DFT results

Crystal, System, Functional, Remark, ¹⁷O quadrupole coupling C_Q (eQV_zz/h) [MHz]
a-InGaZnO4, "O atom (bonded to 1 Ga and 3 Zn; 2.94 Å from the defect) at an O vacancy holding two H (charge 0; as two H on metals; the missing O was bonded to 2 In, 1 Ga and 1 Zn; nearest metals In at 2.1 Å, Zn at 2.2 Å, Ga at 2.3 Å, In at 2.6 Å and Zn at 3.0 Å)", HSE06 on r2SCAN geometries, such values missed their lab check; a learned potential made the glass, 4.71